DFT results

Al4ScTi2 (I4/mmm, no. 139) by PET-MAD-S 1.6 (machine-learned potential) (remark: without LO-TO splitting) => top zone-centre optical mode 375 cm⁻¹